Computed values

| formula | case | theory | remark | transition level above valence band of Si0.75Ge0.25 (+2/+1) [eV] |
|---|---|---|---|---|
| S on Si's site near the interface of SiO2 on Si0.75Ge0.25(001) strained to Si | 3.9 Å deep in Si0.75Ge0.25, measured from interface 1 | DFT (r2SCAN) | one site in one model; one charge is only metastable; the same calculation in HSE06 missed its lab check | -0.30 |